At the r2SCAN+rVV10 level, KHf2Se4 (Cmcm) shows a D<sub>calc</sub> of 5.89 g/cm^3, a formation energy ΔE<sub>cp</sub> relative to the most competing phases of 85 meV/atom, a cohesive energy of the solid of 5.08 eV atom⁻¹ and a N(E<sub>F</sub>) of 0.19 per eV per atom.
According to HSE06 hybrid DFT, double perovskite LiLa<sub>2</sub>SbO<sub>6</sub> has a calculated E<sub>g</sub> of 6.0 eV.
According to r2SCAN meta-GGA, B2 TiCo (Pm-3m, No. 221) (nonmagnetic calculation) has a D<sub>calc</sub> of 6.90 g/cm^3, a cohesive energy of the solid of 4.95 eV atom⁻¹ and a N(E<sub>F</sub>) of 1.413 per eV per atom.
At the r2SCAN meta-GGA level, KZr<sub>2</sub>O<sub>3</sub> (P6<sub>3</sub>/mmc, No. 194) shows a net spin moment of 0.0 μB per atom.
At the derived from HSE06, and from the study of self-trapping (r2SCAN, with the carrier's self-interaction removed), with any spin-orbit correction level, dicopper sulfate (Fddd, No. 70) shows a calculated conduction band minimum relative to the small hole polaron level, with any spin-orbit correction to E<sub>g</sub> of 2.61 eV.
At the r2SCAN+rVV10 level, CaTb<sub>6</sub>PtI<sub>12</sub> (R-3, No. 148) shows an atomic volume of 37 Å³ per atom.
According to HSE06 hybrid DFT, Li<sub>2</sub>GdSiN<sub>3</sub> (C2/m, No. 12) has a calculated E<sub>g</sub> of 3.3 eV.
According to r2SCAN meta-GGA, ordered Mg<sub>0.25</sub>Zn<sub>0.75</sub>O (Cm, No. 8) has a G of 44 GPa and a Young modulus of 120 GPa.
At the r2SCAN meta-GGA level, SrY<sub>3</sub>Si<sub>8</sub>CN<sub>13</sub> (P3, No. 143) shows an E<sub>f</sub> of -1.4 eV atom⁻¹.
According to r2SCAN+U, copper dioxide (Pbca, No. 61) has an E<sub>f</sub> of -0.4 eV atom⁻¹.
According to the study of doping limits (r2SCAN, against HSE06's band edges), BaMgPF (P4/nmm, No. 129) has a p-type Fermi level limit above E<sub>v</sub> of 0.45 eV, an E<sub>CBM</sub> − E<sub>pin</sub> for n-type doping of -0.29 eV and a max(n-type doping limit below CBM, p-type doping limit above VBM) of 0.45 eV.
According to r2SCAN meta-GGA, ZnWN<sub>2</sub> (P6<sub>3</sub>mc, No. 186) has a D<sub>calc</sub> of 10.96 g/cm^3, a formation energy ΔE<sub>cp</sub> relative to the most competing phases of 26 meV/atom and a cohesive energy of the solid of 5.18 eV atom⁻¹.
At the r2SCAN meta-GGA level, LaMg<sub>2</sub>Zn<sub>4</sub> (I4/mmm, No. 139) shows an E<sub>f</sub> of -0.3 eV atom⁻¹.
At the r2SCAN meta-GGA level, HfZr<sub>2</sub>As<sub>3</sub> (I4/mmm, No. 139) shows a calculated E<sub>g</sub> of 0.0 eV.
At the HSE06 hybrid DFT level, PbGa<sub>3</sub>Te<sub>3</sub>I<sub>2</sub> (P3m1, No. 156) shows a calculated E<sub>g</sub> of 1.1 eV.
According to HSE06 hybrid DFT, CsNa<sub>3</sub>LiCa<sub>2</sub>Lu<sub>9</sub>O<sub>18</sub> (Cm, No. 8) has a calculated E<sub>g</sub> of 5.7 eV.
At the HSE06 hybrid DFT level, NaLiMgSiTe<sub>4</sub> (Pc, No. 7) shows an E<sub>f</sub> of -0.7 eV atom⁻¹.
At the RPBE level, the (170) surface of Ba4Zn5As4O3 (C2221) (remark: relaxed again to a volume 8% larger than its try's) shows an energy of carbon adsorption with the revised Perdew–Burke–Ernzerhof (RPBE) functional of 4.08 eV.
According to r2SCAN meta-GGA, ScHfTaNbC<sub>4</sub> (P2/m, No. 10) has an atomic volume of 12 Å³ per atom.
At the r2SCAN+U level, Ba<sub>3</sub>Fe<sub>2</sub>O<sub>8</sub> (C2/m, No. 12) shows a D<sub>calc</sub> of 5.33 g/cm^3 and a formation energy ΔE<sub>cp</sub> relative to the most competing phases of 106 meV/atom.
According to HSE06 with spin-orbit coupling where it matters, over all directions, calcite-type gallium orthoborate (R-3c, No. 167) has a conduction-band effective mass of 0.59 m_0.
According to r2SCAN meta-GGA, Ti<sub>3</sub>Pt<sub>2</sub>C<sub>2</sub> (R-3m, No. 166) has an atomic volume of 13 Å³ per atom.
At the r2SCAN meta-GGA level, Hf<sub>4</sub>SbN<sub>4</sub>Te(0 0 1) (P2/m, No. 10) shows a surface formation energy of 0.8 J m-2.
At the r2SCAN+rVV10 level, BeW2N4 (R-3m) shows a D<sub>calc</sub> of 10.61 g/cm^3, a cohesive energy of the solid of 6.04 eV atom⁻¹ and a N(E<sub>F</sub>) of 0.293 per eV per atom.